Computed values

Calculations on wz-ZnO:Mg (25 at.% of cations) with Mg in unbroken [0001] columns (variable-cell relaxation to zero stress, Zn<sub>36</sub>Mg<sub>12</sub>O<sub>48</sub> supercell) with r2SCAN+rVV10 (remark: not checked against measurements) yield a static dielectric constant in the c-plane, strain-clamped of 7.58 and a static dielectric constant parallel to c at constant strain, ε<sub>∥</sub>^S of 8.46.
Calculations on wurtzite AlN co-doped with Mg (16.7% of cation sites) and Ti (16.7% of cation sites) ((0001) film, -3% epitaxial strain, one Al<sub>32</sub>Mg<sub>8</sub>Ti<sub>8</sub>N<sub>48</sub> SQS supercell) with DFT (PBEsol) (remark: not checked against measurements) yield a static dielectric constant in the c-plane, strain-clamped of 9.66 and a static dielectric constant parallel to c at constant strain, ε<sub>∥</sub>^S of 11.39.
With r2SCAN+rVV10, we obtain for wurtzite-type AlN substituted with zinc on 18.8% of the cation sites and compensating nitrogen vacancies on 6.25% of the nitrogen sites (zero pressure, one Al<sub>39</sub>Zn<sub>9</sub>N<sub>45</sub> SQS) a static dielectric constant in the c-plane, strain-clamped of 7.97 and a static dielectric constant parallel to c at constant strain, ε<sub>∥</sub>^S of 9.74.
Calculations on wurtzite GaN doped with 8.33% In on the cation sites ((0001) film, 0% epitaxial strain, one Ga<sub>44</sub>In<sub>4</sub>N<sub>48</sub> SQS supercell) with DFT (PBEsol) (remark: not checked against measurements) yield a static dielectric constant in the c-plane, strain-clamped of 10.44 and a static dielectric constant parallel to c at constant strain, ε<sub>∥</sub>^S of 11.57.
With DFT-LDA, we obtain for wurtzite GaN doped with 25% B on the cation sites (zero pressure, one Ga<sub>36</sub>B<sub>12</sub>N<sub>48</sub> SQS) (remark: not checked against measurements) a static dielectric constant in the c-plane, strain-clamped of 9.89 and a static dielectric constant parallel to c at constant strain, ε<sub>∥</sub>^S of 12.17.
With DFT (PBEsol), we obtain for wurtzite AlN with La on 25% of the cation sites, with the dopants confined to every second basal plane (stress-free, Al36La12N48 cell) a static dielectric constant in the c-plane, strain-clamped of 14.30 and a static dielectric constant parallel to c at constant strain, ε<sub>∥</sub>^S of 13.46.
With DFT-LDA, we obtain for Mg,O-codoped wurtzite Al<sub>0.67</sub>Sc<sub>0.33</sub>N with 8.33% of the cation sites occupied by Mg and 8.33% of the anion sites by O (zero pressure, one Al<sub>28</sub>Sc<sub>16</sub>Mg<sub>4</sub>N<sub>44</sub>O<sub>4</sub> SQS) a static dielectric constant in the c-plane, strain-clamped of 9.66 and a static dielectric constant parallel to c at constant strain, ε<sub>∥</sub>^S of 15.24.
Calculations on wurtzite ZnO doped with 16.7% Mg on the cation sites ((0001) film, +1% epitaxial strain, one Zn<sub>40</sub>Mg<sub>8</sub>O<sub>48</sub> SQS supercell) with DFT-LDA (remark: not checked against measurements) yield a static dielectric constant in the c-plane, strain-clamped of 8.49 and a static dielectric constant parallel to c at constant strain, ε<sub>∥</sub>^S of 9.45.
Calculations on wurtzite-type AlN containing Zr at 6.25% of cation sites and charge-balancing cation vacancies at 2.08% of cation sites ((0001) film, -1% epitaxial strain, one Al<sub>44</sub>Zr<sub>3</sub>N<sub>48</sub> SQS supercell) with DFT (PBEsol) (remark: not checked against measurements) yield a static dielectric constant in the c-plane, strain-clamped of 8.75 and a static dielectric constant parallel to c at constant strain, ε<sub>∥</sub>^S of 12.53.
Calculations on wurtzite AlN with Zn on 8.33% of the cation sites and Sn on 8.33% of the cation sites (stress-free, one quasi-random Al40Zn4Sn4N48 cell) with r2SCAN meta-GGA yield a static dielectric constant in the c-plane, strain-clamped of 8.47 and a static dielectric constant parallel to c at constant strain, ε<sub>∥</sub>^S of 10.30.
Calculations on wurtzite ZnO with Be on 8.33% of the cation sites ((0001) film at +1% biaxial strain, one quasi-random Zn44Be4O48 cell) with r2SCAN meta-GGA (remark: not checked against measurements) yield a static dielectric constant in the c-plane, strain-clamped of 8.95 and a static dielectric constant parallel to c at constant strain, ε<sub>∥</sub>^S of 9.82.
Calculations on wurtzite AlN doped with 8.33% Er on the cation sites (zero pressure, one Al<sub>44</sub>Er<sub>4</sub>N<sub>48</sub> SQS) with DFT-LDA yield a static dielectric constant in the c-plane, strain-clamped of 8.64 and a static dielectric constant parallel to c at constant strain, ε<sub>∥</sub>^S of 10.51.
Calculations on wurtzite AlN doped with 8.33% B on the cation sites ((0001) film, -2% epitaxial strain, one Al<sub>44</sub>B<sub>4</sub>N<sub>48</sub> SQS supercell) with DFT (PBEsol) (remark: not checked against measurements) yield a static dielectric constant in the c-plane, strain-clamped of 8.23 and a static dielectric constant parallel to c at constant strain, ε<sub>∥</sub>^S of 9.87.
Calculations on wurtzite AlN co-doped with Mg (8.33% of cation sites) and Ge (8.33% of cation sites) (zero pressure, one Al<sub>40</sub>Mg<sub>4</sub>Ge<sub>4</sub>N<sub>48</sub> SQS) with DFT (PBEsol) yield a static dielectric constant in the c-plane, strain-clamped of 8.54 and a static dielectric constant parallel to c at constant strain, ε<sub>∥</sub>^S of 10.06.
Calculations on wurtzite-type Al<sub>0.67</sub>Sc<sub>0.33</sub>N containing Si at 12.5% of cation sites and charge-balancing cation vacancies at 4.17% of cation sites (zero pressure, one Al<sub>24</sub>Sc<sub>16</sub>Si<sub>6</sub>N<sub>48</sub> SQS) with HSE06 hybrid DFT yield a static dielectric constant in the c-plane, strain-clamped of 9.60 and a static dielectric constant parallel to c at constant strain, ε<sub>∥</sub>^S of 12.56.
With r2SCAN+rVV10, we obtain for wurtzite-type Al<sub>0.75</sub>Sc<sub>0.25</sub>N containing Zr at 6.25% of cation sites and charge-balancing cation vacancies at 2.08% of cation sites ((0001) film, -3% epitaxial strain, one Al<sub>32</sub>Sc<sub>12</sub>Zr<sub>3</sub>N<sub>48</sub> SQS supercell) (remark: not checked against measurements) a static dielectric constant in the c-plane, strain-clamped of 9.45 and a static dielectric constant parallel to c at constant strain, ε<sub>∥</sub>^S of 13.16.
Calculations on wurtzite GaN co-doped with Be (8.33% of cation sites) and Si (8.33% of cation sites) (zero pressure, one Ga<sub>40</sub>Be<sub>4</sub>Si<sub>4</sub>N<sub>48</sub> SQS) with HSE06 hybrid DFT (remark: not checked against measurements) yield a static dielectric constant in the c-plane, strain-clamped of 9.46 and a static dielectric constant parallel to c at constant strain, ε<sub>∥</sub>^S of 10.73.
Calculations on wurtzite GaN doped with 8.33% Gd on the cation sites ((0001) film, -2% epitaxial strain, one Ga<sub>44</sub>Gd<sub>4</sub>N<sub>48</sub> SQS supercell) with DFT (PBEsol) (remark: not checked against measurements) yield a static dielectric constant in the c-plane, strain-clamped of 10.34 and a static dielectric constant parallel to c at constant strain, ε<sub>∥</sub>^S of 11.83.
With DFT-LDA, we obtain for wurtzite AlN doped with O (6.25% of anion sites), charge-compensated by cation vacancies (2.08% of cation sites) ((0001) film, biaxial misfit strain -2%, Al<sub>47</sub>N<sub>45</sub>O<sub>3</sub> computational cell) (remark: not checked against measurements) a static dielectric constant in the c-plane, strain-clamped of 7.61 and a static dielectric constant parallel to c at constant strain, ε<sub>∥</sub>^S of 9.15.
Calculations on wurtzite GaN doped with 33.3% Sc on the cation sites ((0001) film, +2% epitaxial strain, one Ga<sub>32</sub>Sc<sub>16</sub>N<sub>48</sub> SQS supercell) with r2SCAN meta-GGA (remark: not checked against measurements) yield a static dielectric constant in the c-plane, strain-clamped of 11.22 and a static dielectric constant parallel to c at constant strain, ε<sub>∥</sub>^S of 14.77.
Calculations on wurtzite GaN co-doped with Ca (12.5% of cation sites) and Ti (12.5% of cation sites) (zero pressure, one Ga<sub>36</sub>Ca<sub>6</sub>Ti<sub>6</sub>N<sub>48</sub> SQS) with r2SCAN meta-GGA (remark: not checked against measurements) yield a static dielectric constant in the c-plane, strain-clamped of 11.32 and a static dielectric constant parallel to c at constant strain, ε<sub>∥</sub>^S of 12.94.
With HSE06 hybrid DFT, we obtain for wurtzite AlN with Sc on 4.17% of the cation sites (stress-free, one quasi-random Al46Sc2N48 cell) a static dielectric constant in the c-plane, strain-clamped of 7.92 and a static dielectric constant parallel to c at constant strain, ε<sub>∥</sub>^S of 9.50.
With r2SCAN+rVV10, we obtain for wurtzite GaN with Sr on 25% of the cation sites and Zr on 25% of the cation sites (stress-free, one quasi-random Ga24Sr12Zr12N48 cell) (remark: not checked against measurements) a static dielectric constant in the c-plane, strain-clamped of 14.71 and a static dielectric constant parallel to c at constant strain, ε<sub>∥</sub>^S of 17.87.
With r2SCAN meta-GGA, we obtain for wurtzite GaN co-doped with Zn (16.7% of cation sites) and Zr (16.7% of cation sites) ((0001) film, -2% epitaxial strain, one Ga<sub>32</sub>Zn<sub>8</sub>Zr<sub>8</sub>N<sub>48</sub> SQS supercell) (remark: not checked against measurements) a static dielectric constant in the c-plane, strain-clamped of 11.01 and a static dielectric constant parallel to c at constant strain, ε<sub>∥</sub>^S of 13.44.
Calculations on wurtzite AlN doped with 25% In on the cation sites (zero pressure, one Al<sub>36</sub>In<sub>12</sub>N<sub>48</sub> SQS) with DFT-LDA yield a static dielectric constant in the c-plane, strain-clamped of 9.05 and a static dielectric constant parallel to c at constant strain, ε<sub>∥</sub>^S of 10.47.
Calculations on wurtzite AlN co-doped with Ca (12.5% of cation sites) and Ge (12.5% of cation sites) (zero pressure, one Al<sub>36</sub>Ca<sub>6</sub>Ge<sub>6</sub>N<sub>48</sub> SQS) with HSE06 hybrid DFT yield a static dielectric constant in the c-plane, strain-clamped of 8.72 and a static dielectric constant parallel to c at constant strain, ε<sub>∥</sub>^S of 9.78.
With r2SCAN meta-GGA, we obtain for wurtzite AlN with Ca on 33.3% of the cation sites and Ta on 16.7% of the cation sites (stress-free, one quasi-random Al24Ca16Ta8N48 cell) a static dielectric constant in the c-plane, strain-clamped of 12.17 and a static dielectric constant parallel to c at constant strain, ε<sub>∥</sub>^S of 13.14.
With r2SCAN+rVV10, we obtain for wurtzite AlN co-doped with In (4.17% of cation sites) and La (4.17% of cation sites) (zero pressure, one Al<sub>44</sub>In<sub>2</sub>La<sub>2</sub>N<sub>48</sub> SQS) a static dielectric constant in the c-plane, strain-clamped of 8.74 and a static dielectric constant parallel to c at constant strain, ε<sub>∥</sub>^S of 10.27.
Calculations on wurtzite Zn0.67Mg0.33O with S on 4.17% of the anion sites (stress-free, one quasi-random Zn32Mg16O46S2 cell) with DFT-LDA (remark: not checked against measurements) yield a static dielectric constant in the c-plane, strain-clamped of 7.73 and a static dielectric constant parallel to c at constant strain, ε<sub>∥</sub>^S of 8.75.
Calculations on wurtzite AlN with Mg on 8.33% of the cation sites and Si on 8.33% of the cation sites ((0001) film at +2% biaxial strain, one quasi-random Al40Mg4Si4N48 cell) with DFT (PBEsol) (remark: not checked against measurements) yield a static dielectric constant in the c-plane, strain-clamped of 8.88 and a static dielectric constant parallel to c at constant strain, ε<sub>∥</sub>^S of 10.47.
With DFT (PBEsol), we obtain for wurtzite AlN doped with 8.33% Sc on the cation sites ((0001) film, -1% epitaxial strain, one Al<sub>44</sub>Sc<sub>4</sub>N<sub>48</sub> SQS supercell) (remark: not checked against measurements) a static dielectric constant in the c-plane, strain-clamped of 8.56 and a static dielectric constant parallel to c at constant strain, ε<sub>∥</sub>^S of 10.35.
With DFT (PBEsol), we obtain for Hf,C-codoped wurtzite AlN with 4.17% of the cation sites occupied by Hf and 4.17% of the anion sites by C (zero pressure, one Al<sub>46</sub>Hf<sub>2</sub>C<sub>2</sub>N<sub>46</sub> SQS) a static dielectric constant in the c-plane, strain-clamped of 8.71 and a static dielectric constant parallel to c at constant strain, ε<sub>∥</sub>^S of 12.03.